Crystal & Space group & Case & Method & Remark & Result \\
\hline
hexagonal Ta6CrAlC4 & P-6m2 & neutral vacant Cr site (Vac_Cr), 48-atom supercell, referenced to the pure elements & HSE06 & doubtful: it includes the strain energy of another functional's geometry & energy of formation -2.08 eV \\
orthorhombic LiY & Cmmm & - & HSE06 & - & volume 26.1 Å^3/atom \\
tetragonal copper sulfate (CuSO4) & P-42c & (101)-oriented surface, 3.9 Å thick film & HSE06 & doubtful: it includes the strain energy of another functional's geometry & surface energy σ 0.09 J/m2 \\
CdI2-type hafnium disulfide & - & substitutional Ge on the S site (Ge_S), Ge doping level: 12.5% & LDA (VWN) & - & computed occupied-unoccupied gap 0.000 eV \\
trigonal KLi2LuSb2 & P-3m1 & substitutional Hf on the Lu site (Hf_Lu), sublattice concentration 1/4 & r²SCAN+rVV10 & - & total spin moment per cell 0.997 Bohr magnetons; maximum atom-resolved spin moment 0.474 Bohr magnetons \\
hexagonal lithium chloride (LiCl) & P6_3/mmc & neutral H interstitial (H_i), supercell of 48 atoms & PBEsol & - & largest host-atom relaxation distance 0.226 Å \\
cubic HfRu2Ge & Fm-3m & - & r2SCAN & doubtful: the gap is so narrow that the bands may be crossed or inverted & computed band gap 0.03 eV \\
monoclinic ordered In0.375Ga0.375Al0.25P & Pm & substitutional Ge on the Ga site (Ge_Ga) (site 1 of 3), sublattice concentration 1/6 & r2SCAN & - & unit-cell parameter a 6.973 Å; lattice parameter b 3.974 Å; cell parameter along the c axis 13.15 Å; average distance from the dopant site to its 4 nearest neighbors 2.417 Å; per-atom volume change ΔV/V0 0.428 % \\
rhombohedral Ti2TaRu4Al & R3m & neutral Ti-on-Al antisite (Ti_Al), supercell of 32 atoms & r2SCAN & - & density of states N(E) averaged over approximately EF ± 0.4 eV 0.207 states/eV per atom \\
orthorhombic Ti5TaCo6 & Cmmm & (010)-oriented surface, 6.3 Å thick film & r2SCAN & doubtful & mean nearest-neighbour (NN) spacing 2.521 Å; film thickness measured between the outermost atomic centers 4.406 Å; shortest interatomic distance 2.431 Å \\
monoclinic MnFeCo2Ni4 & C2/m & substitutional Ti on the Mn site (Ti_Mn), sublattice concentration 1/4 & BEEF-vdW & doubtful: it includes the strain energy of another functional's geometry & substitution energy E_sub -1.08 eV \\
tetragonal Ta3W4 & I4/mmm & (001)-oriented surface, 11.3 Å thick film & r²SCAN+SOC & - & work function φ 4.11 eV \\
monoclinic ordered K0.4Li0.6Br & C2/m & - & r2SCAN & - & computed band gap 5.26 eV \\
monoclinic ordered Mg0.2Cd0.2Zn0.6O & Cm & neutral Mg interstitial (Mg_i), supercell of 30 atoms & HSE06 & - & computed widest DOS gap near the Fermi level EF 1.517 eV; computed occupied-unoccupied gap 1.517 eV \\
Pd5Cu4 & I4/mmm & - & PBEsol & - & elastic stiffness c33 214.7 GPa; elastic stiffness c44 93.78 GPa; isotropic Poisson ratio (VRH) 0.364; longitudinal wave speed cL in a polycrystal 4.888 km/s; isotropic aggregate VS 2.257 km/s; Debye temperature ΘD from the average sound velocity 319.9 K \\
tetragonal MoCo8 & I4/mmm & (001)-oriented surface, 3.5 Å thick film & BEEF-vdW & doubtful & density of states N(E) averaged over approximately EF ± 0.2 eV 1.266 states/eV per atom; spin polarisation of the electronic states near the Fermi level -37.53 %; maximum atom-resolved spin moment 1.522 Bohr magnetons \\